anti-CdI2-type dititanium monoxide, (10$\bar{1}$0)-oriented surface, slab thickness = 12.8 Å by DFT-PBEsol → surface energy per unit area 2.88 J m-2
aluminium diboride (AlB$_2$) in P6/mmm, #191, (11$\bar{2}$0)-oriented surface, slab thickness = 10.5 Å by DFT (LDA) (remark: doubtful: it includes the strain energy of another functional's geometry) → surface energy per unit area 2.46 J m-2